Computed values

Within DFT (r2SCAN), tetragonal AlNb2Sc (space group P4/mmm) is found to have a real permittivity ε′ at 633 nm of -3.2 and an absorptive part ε_2 of the complex permittivity for 633 nm light of 24.

Within DFT (r2SCAN), trigonal InPd2Se3 (space group P-3m1) is found to have a second-order elastic constant C11 of 96.9 GPa, a second-order elastic constant C12 of 43.6 GPa, a second-order elastic constant C13 of 41.7 GPa, a second-order elastic constant C33 of 68.7 GPa, a second-order elastic constant C44 of 30.1 GPa and a second-order elastic constant C14 of 15.4 GPa.

tetragonal HfKRb2OF5 (space group I4mm) was studied in DFT (r2SCAN), where its K quadrupolar coupling constant C_Q (absolute value) equals 1.65 MHz, its highest-frequency K NQR line equals 0.823 MHz, its hafnium electric field gradient (V_zz) equals -23.9 ×10²¹ V/m², its (V_xx − V_yy)/V_zz at the Hf site equals 0.00, its Hf quadrupolar coupling constant C_Q (absolute value) equals 1949 MHz and its highest-frequency Hf NQR line equals 418 MHz.

Within DFT (r2SCAN), LiYF4 (space group I41/a) is found to have a formation energy relative to the convex hull of 0.0 meV atom⁻¹, a cohesion energy of 5.59 eV per atom and a crystallographic density D_x of 4.00 g/cm³. In the lab, it shows a density of 3.99 g/cm³ (scheelite, 300 K).

Within DFT (r2SCAN), tetragonal Pt2FeMn (space group P4/mmm) is found to have a Drude plasma frequency of 3.94 eV, a Fermi velocity v_F (rms) of 4.77 ×10⁵ m/s, a product of electrical resistivity ρ and carrier mean free path λ of 17.2 ×10⁻¹⁶ Ω m², a smallest intraband plasma frequency of 3.89 eV, an ω_p,max of 3.97 eV and a ρλ product along the best axis of 16.5 ×10⁻¹⁶ Ω m².

Within DFT (r2SCAN), tetragonal ZnCu4La5 (space group P4/mmm) is found to have a first-neighbor distance r(La–Cu) of 3.16 Å and a first-neighbor distance r(La–Zn) of 3.23 Å.

rhombohedral Y2CSb (space group R-3m) was studied in DFT (r2SCAN), where its interband part of Im ε(ω) at a photon energy of 3 eV equals 6.8 and its interband part of Im ε(ω) at a photon energy of 5 eV equals 9.9.

Within r2SCAN+rVV10, orthorhombic ScTeS (space group Cmcm) is found to have a volume-normalized absorption cross section of a small nanosphere in water (400–700 nm) of 14 μm²/μm³ and a volume-normalized absorption cross section of a small nanosphere in water (700–1350 nm) of 7.6 μm²/μm³.

triclinic C16H12N4S2 (space group P-1) was studied in r2SCAN+rVV10, where its mean atomic volume equals 10.4 Å3/atom.

orthorhombic TcPb3O6 (space group Cmc2_1) was studied in r2SCAN+rVV10, where its mean atomic volume equals 17.7 Å3/atom.

Within DFT (r2SCAN), cubic Ag4MgLa (space group F-43m) is found to have an interband part of Im ε(ω) at a photon energy of 3 eV of 7.5 and an interband part of Im ε(ω) at a photon energy of 5 eV of 4.0.

Within DFT (r2SCAN), hexagonal CsAl3Se8O21 (space group P-62c) is found to have a formation energy relative to the convex hull of 0.0 meV atom⁻¹, a cohesion energy of 4.22 eV per atom and a crystallographic density D_x of 3.97 g/cm³.

Within r2SCAN shifted to the HSE06 gap, monoclinic CsSbO2 (space group C2/c) is found to have an absorption threshold for vertical transitions at α = 1 μm⁻¹ of 3.47 eV, a theoretical offset of the absorption onset above the band gap of 0.05 eV, an absorption threshold for vertical transitions at α = 10 μm⁻¹ of 4.49 eV, an absorption coefficient at 589 nm from direct transitions of 0.00 per μm and a photovoltaic efficiency limit of a 0.5 μm film from direct optical transitions of 1.2 %.

rhombohedral PtRh3Y2 (space group R-3m) was studied in DFT (r2SCAN), where its compression modulus equals 171 GPa.

C11H19Cl2FeN2PS (space group P-1) was studied in r2SCAN+rVV10, where its μ_0M_s equals 0.12 T.

Within r2SCAN+rVV10, Cu2MoSe4 (space group P-42m) is found to have a compression modulus of 28 GPa.